{"formula": "wet-etch step in which H2SO4 in water breaks the In-P bond of the InP cluster model In(OH)2(H2O)-PH2", "case": "explicit solvation by 3 extra waters, 1 molar etchant in preassociated form, bond from metal to entering group formed first", "xc": "ωB97M-V/SMD//B3LYP-D4", "remark": "this method missed its lab check; includes the metal's uptake of water; the metal may hold too few waters", "electronic energy change from the isolated reactants to the product complex [kJ/mol]": -141.1}
{"formula": "hexagonal La3 Sb5 Ti1", "sg": "P63/mcm", "case": "r²SCAN geometry", "xc": "r2SCAN + Boltzmann transport with a constant relaxation time", "remark": "this method missed its lab check on Hall coefficients for a constant mean free path; without dispersion, so weakly bound layers or chains may lie too far apart; the mean Hall coefficient's sign depends on the scattering that is assumed; so anisotropic that a polycrystal's value can lie far from the mean", "weak-field ordinary Hall coefficient at 295 K with the magnetic field along the a axis [×10⁻¹⁰ m³/C]": 9.70, "low-field ordinary R_H (295 K, H ∥ c) [×10⁻¹⁰ m³/C]": -1.90, "ordinary ⟨R_H⟩ (295 K, B → 0, orientation average) [×10⁻¹⁰ m³/C]": 5.84}
{"formula": "dangling bond of Si3≡Si• type near the Si(001)/HfO2 interface", "case": "0.6 Å into the Si from interface 1, the upper (001) face of Si against HfO2, total charge +1, reaction: among the atoms of Si-H + H on an anion, a step that breaks Si-H and O-H and forms Si-H and O-H", "xc": "HSE06", "remark": "one path at one site in one model; the reactants have a lower arrangement; this method missed its lab check", "E(initial) w.r.t. isolated neutral DB + gas-phase H2 + hole at E_VBM(Si) [eV]": -1.42}
{"formula": "diamond cubic Si", "case": "Au-H pair (Au_Si–H_i), charge -1, spin 1/2, about C1 symmetry, nucleus: Si with 4 Si at 2.36 to 2.37 Å, 7.72 Å from the atom with the most spin", "xc": "PBEsol on HSE06 geometries", "remark": "the isotropic part lacks core polarization", "²⁹Si isotropic hf coupling (A_xx + A_yy + A_zz)/3 [MHz]": -25.5, "b(²⁹Si) (A∥ = a + 2b) [MHz]": -3.91}